Task: estimate the LDA result for Sc4InN5 [R-3m] (+3% biaxial strain in the (0001) plane).
Answer: theoretical direct band gap 1.451 eV